Calculated properties

Rb4H2O2BrCl (space group Pm) | optPBE-vdW | Rb2HOBr–Rb2HOCl mixing energy (P21/m endmembers as reference): 2.18 meV per atom